First-principles data

Crystal, Space group, Method, Result
Ti2W2C3, R3m, DFT (PBEsol), D_calc 10.68 g/cm^3; avg. NN distance r_NN 2.113 Å; a-axis lattice constant 3.022 Å; unit-cell edge length c 29.47 Å; average distance from the W site to its first coordination shell 2.131 Å
Ta4SnC2As, P-6m2, DFT (PBEsol), N(E) within ~0.2 eV of E_F 0.403 states/eV per atom; shear modulus (VRH average) 97.88 GPa; isotropic Young's modulus in the Voigt–Reuss–Hill (VRH) scheme 253.3 GPa; stiffness matrix element C11 307.6 GPa; stiffness matrix element C12 109.4 GPa; stiffness matrix element C13 179.0 GPa
KLuO₂, R3̄m, DFT (PBEsol), calculated bandgap energy 0.80 eV
Al₂Co₅Ti₃, P4/mmm, SevenNet-0 (machine-learned potential), mean atomic volume 12.7 Å³/atom